Simulation summary

reaction Ru(PhEt)* + O* → Ru(cyclo[C(CHCH3)CHCHCHCHCH])* + OH* on Ru(0001), PhEt: ethylbenzene / r2SCAN+rVV10//rev-vdW-DF2 (remark: this method puts whole depositions too far uphill) / energy of reaction with all species adsorbed separately: 0.10 eV